First-principles data

Compound & Space group & Case & Theory & Formation energy [eV per atom] & lab value \\
\hline
GaSb3O6 & P-1 & - & r2SCAN & -1.56 & - \\
Lu2In3P5 & P2/m & - & r2SCAN+rVV10 & -0.79 & - \\
NbFeC & P4/nmm & - & r2SCAN & -0.40 & - \\
Sr2PtH2I2 & P-3m1 & - & r2SCAN+rVV10 & -1.18 & - \\
Cs9(CN)2I7 & C2/m & - & SCAN & -1.32 & - \\
GeRuO4 & C2/m & - & r2SCAN & -1.42 & - \\
L12 TiCo3 & - & - & r2SCAN & -0.16 & - \\
Na2SO4-II & - & - & r2SCAN & -1.96 & Na2SO4 (Fddd): formation enthalpy -326.3 kcal/mol \\
MgSc2S4 & Cmc21 & - & r2SCAN & -1.99 & - \\
ThNi2 & Cmmm & spin-unpolarized & r2SCAN & -0.37 & - \\
YZn4Ge2 & Pnma & - & r2SCAN & -0.31 & - \\
ScIn2S4 & Imma & - & r2SCAN & -1.18 & - \\
MgCoTe3 & P21 & - & r2SCAN+rVV10 & -0.47 & - \\
La2YRhO6 & P21/c & - & r2SCAN+rVV10 & -3.12 & - \\
Mn3PtH & P-4m2 & - & r2SCAN & -0.37 & - \\
Cu3WO5 & C2/m & - & r2SCAN+U & -1.21 & - \\
Mn3FeNi4 & I4/mmm & - & r2SCAN & -0.20 & - \\
Nb3N & C2221 & - & PBEsol & -0.74 & - \\
Mn4CuAl4Ge & P4/m & - & r2SCAN & -0.24 & - \\
Co2VAl & Fm-3m & - & r2SCAN & -0.44 & - \\
Mg2Sc2Se5 & P-3m1 & - & r2SCAN+rVV10 & -1.60 & - \\
LiBaBi & P63/mmc & - & r2SCAN+rVV10 & -1.03 & - \\
YGaO2 & P21/m & - & r2SCAN & -2.60 & - \\
ZnFe5O8 & F-43m & - & r2SCAN+U & -1.67 & - \\